First-principles data

| Compound | Space group | Case | Theory | Remark | Result |
|---|---|---|---|---|---|
| CsNi9In2Sn5 | P-6m2 | - | r²SCAN+rVV10 | - | formation energy -0.17 eV/atom |
| barium hafnium titanium nitride Ba3HfTi2N6 | Cmce | - | DFT-r2SCAN | - | V/N 18.6 Å3/atom |
| nickel copper germanide NiCu6Ge | P4/mmm | (001) surface plane, spin polarization neglected | DFT-r2SCAN | - | surface energy γ 1.41 J/m^2 |
| aluminum vanadium oxide Al4V2O9 | P-3c1 | (01-12) surface plane | DFT-r2SCAN | - | surface energy γ 1.58 J/m^2 |
| Zr16AsO31 | P1 | - | DFT-r2SCAN | - | mass per unit volume 5.73 g/cc; energy above the convex hull of competing phases 112 meV/atom; E_coh per atom 7.33 eV/atom |
| Lu2BiScB4O12 | P1 | (100) surface plane | DFT-r2SCAN | - | surface energy γ 0.86 J/m^2 |
| GaAsSe3 | P3m1 | - | r²SCAN+rVV10 | - | sliding barrier ΔE_slide 1.40 meV/Å^2; interlayer sliding barrier (at the harder gap if there are two) 1.71 meV/Å^2 |
| aluminum hafnium sulfide Al4HfS8 | P2/m | - | r²SCAN+D4 | - | calculated band-gap energy 0.77 eV |
| AlVN2 | P63/mmc | - | DFT-r2SCAN | - | calculated band-gap energy 0.71 eV |
| TaW2 intermetallic | P-3m1 | (01-12) surface plane | DFT-r2SCAN | - | surface energy γ 3.48 J/m^2 |
| LaPd2Ga2 | I4/mmm | - | DFT-r2SCAN | - | V/N 19.7 Å3/atom |
| Hf8O15F2 | P-1 | - | DFT-r2SCAN | - | mass per unit volume 9.79 g/cc; energy above the convex hull of competing phases 29 meV/atom; E_coh per atom 7.61 eV/atom |
| indium hafnium nitride InHf4N3 | P6_3/mmc | isolated Cu solute atom | DFT-r2SCAN | - | E_sol(Cu) 0.53 eV; E_sol(Cu) at the solubility limit 0.71 eV; change in crystal volume on incorporating a single copper impurity -4.5 Å^3; ΔH_sol(saturation) − ΔH_sol(elemental reference) 0.18 eV |
| Sn3O4F4 | P2/c | - | r²SCAN+rVV10 | - | energy above the convex hull of competing phases 42 meV/atom |
| CdSe3I2 | P-1 | - | r²SCANh | - | V/N 36.6 Å3/atom |
| PrCsTeBr2 | Pnma | - | r²SCAN+rVV10 | 4f moments left out | magnetic moment per atom 0.00 μB per atom |